Simulation summary

When CaYSeS (P4/mmm) (3/3 superlattice) is calculated with r2SCAN, the electronic DOS in a window of about ±0.4 eV centered on the Fermi energy is 0.303 states/eV per atom.
We ran PET-OMat-S (machine-learned potential) on VCrSnC (P-3m1) and found that its ΔE$_f$ is -0.18 eV atom⁻¹.
When Pt4CuAuIn2 (P4/nmm) (2 + 2 superlattice) is calculated with r2SCAN, the electronic DOS in a window of about ±0.4 eV centered on the Fermi energy is 0.291 states/eV per atom.
We ran PBEsol on CuIrAl$_4$ (Pmmn) (2/2 superlattice) and found that its electronic DOS in a window of about ±0.4 eV centered on the Fermi energy is 0.406 states/eV per atom.
We ran r2SCAN on Nb$_2$Se$_3$ (P2$_1$/m) and found that its ΔE$_f$ is -1.00 eV atom⁻¹.
We ran rSCAN on VMoC$_2$ (P3m1) (2/2 superlattice) and found that its computed energy band gap is 0.00 eV.
When Ca$_4$LaLuGe$_2$N$_2$ (P4/mmm) (2/2 superlattice) is calculated with HSE06 (remark: doubtful: it includes the strain energy of another functional's geometry), the ΔE$_f$ is -0.98 eV atom⁻¹.
We ran vdW-DF-C09 on YGaGe (P2/c) (2/2 superlattice) and found that its electronic DOS in a window of about ±0.4 eV centered on the Fermi energy is 0.386 states/eV per atom.
When rock-salt CdTe (Fm-3m) is calculated with r2SCAN (remark: doubtful: two programs disagree under PBEsol), the 589 nm extinction coefficient is 0.761 and the 193 nm extinction coefficient is 1.355.
When HfTi2AlN (Cmcm) is calculated with PBEsol+DMFT, the largest local d moment surviving at long times in the paramagnet is 0.118 μB, the largest instantaneous d-shell magnetic moment is 1.586 μB and the mass enhancement m*/m is 1.144.
When AgAuAl2S4 (P3m1) (2 + 2 superlattice) is calculated with HSE06, the computed energy band gap is 2.29 eV.
We ran PET-OMAD-S (machine-learned potential) on Nb$_3$Ru (Cmcm) and found that its ΔE$_f$ is -0.18 eV atom⁻¹.